| Compound | Symmetry | System | Functional | Remark | Result | experiment |
|---|---|---|---|---|---|---|
| Ba₂YPdO₆ | Fm3̄m | - | DFT-r2SCAN | - | formation energy -2.4 eV/atom | - |
| WMo₆ | R3̄m | - | vdW-DF-cx | - | DOS near E_F (about ±0.2 eV) 0.600 states/eV per atom | - |
| IrRhAl₂ | Cmme | - | PET-OMAD-S (machine-learned potential) | - | formation energy -0.7 eV/atom | - |
| AuCd | Pnma | - | DFT (LDA) | doubtful: it includes the strain energy of another functional's geometry | formation energy -0.2 eV/atom | AuCd (phase not stated): formation enthalpy -9.28 kcal/mol (298.15 K) |
| PbHg₄Te₅ | Imm2 | - | DFT-PBEsol | - | electron effective mass 0.17 m_e | - |
| CaInGe | C2/m | - | DFT-PBEsol | - | bulk resistivity at room temperature 44 μΩ·cm | - |
| RbLiGa₂S₄ | I4̄ | +2% (100) biaxial strain | DFT-r2SCAN | - | calculated electronic band gap 2.8 eV | - |
| W₃MoC₂Si₂ | P3m1 | - | WC | - | calculated electronic band gap 0.0 eV | - |